crystal, symmetry, case, method, density-of-states mass of the holes in HSE06 [mₑ]
GaCdAgTe3, "Cm, No. 8", -, "HSE06 with spin-orbit coupling where it matters, at 300 K", 0.36
SnMgAg2Te4, "I-42m, No. 121", -, "HSE06 with spin-orbit coupling where it matters, at 300 K", 0.41
spinel CdY2Se4, -, -, "HSE06 with spin-orbit coupling where it matters, at 300 K", 1.15
OsSbS, "P21/c, No. 14", -, "HSE06 with spin-orbit coupling where it matters, at 300 K", 2.62
Ag2BeSnTe4, I-42m, -, "HSE06 with spin-orbit coupling where it matters, at 300 K", 0.15
ordered Mg0.6Cd0.4Se, "I-4m2, No. 119", -, "HSE06 with spin-orbit coupling where it matters, at 300 K", 1.15
CdAsP, "Pna21, No. 33", carriers: holes, "HSE06 with spin-orbit coupling where it matters, at 300 K", 2.84
ordered Cd0.25Zn0.75Se, "P-43m, No. 215", -, "HSE06 with spin-orbit coupling where it matters, at 300 K", 1.10
ZnCu2GeTe3Se, "Cm, No. 8", -, "HSE06 with spin-orbit coupling where it matters, at 300 K", 0.36
SrS2, "I4/mcm, No. 140", -, "HSE06 with spin-orbit coupling where it matters, at 300 K", 0.67
CdBeSi2P4, "I-4, No. 82", -, "HSE06 with spin-orbit coupling where it matters, at 300 K", 0.68
Mg4Te3Se, P-43m, -, "HSE06 with spin-orbit coupling where it matters, at 300 K", 1.54
Cu2MgSiSe4, Pmn21, -, "HSE06 with spin-orbit coupling where it matters, at 300 K", 0.82
HgCu2SiSeS3, "Cm, No. 8", -, "HSE06 with spin-orbit coupling where it matters, at 300 K", 1.09
Al2GeTe, "I-42d, No. 122", -, "HSE06 with spin-orbit coupling where it matters, at 300 K", 0.39
AgCuGa2Te2Se2, C2, -, "HSE06 with spin-orbit coupling where it matters, at 300 K", 0.42
AlGeTe3, "R-3, No. 148", carriers: holes, "HSE06 with spin-orbit coupling where it matters, at 300 K", 0.85
ordered MgTe0.75S0.25, "P-43m, No. 215", -, "HSE06 with spin-orbit coupling where it matters, at 300 K", 1.57
Ga2GeSe, I-42d, -, "HSE06 with spin-orbit coupling where it matters, at 300 K", 0.83
In2MgTe4, "I-4, No. 82", -, "HSE06 with spin-orbit coupling where it matters, at 300 K", 0.67
AlSiTe, "R-3m, No. 166", -, "HSE06 with spin-orbit coupling where it matters, at 300 K", 0.91
CdAg4Ge2S7, "Cc, No. 9", -, "HSE06 with spin-orbit coupling where it matters, at 300 K", 2.88
tetragonal Cu2BaS2, -, -, "HSE06 with spin-orbit coupling where it matters, at 300 K", 2.34
cubic Mg2Si, -, -, "HSE06 with spin-orbit coupling where it matters, at 300 K", 1.43